DFT results

We ran r2SCAN on LaYO3 [Ibca] and found that its mean α_L (1000 K) is 8.5 10⁻⁶/K and its mean α_L (1300 K) is 8.6 10⁻⁶/K.
When MoSeS [P-3m1] is calculated with r²SCAN+rVV10, the mean α_L (1000 K) is 7.6 10⁻⁶/K and the mean α_L (1300 K) is 7.7 10⁻⁶/K.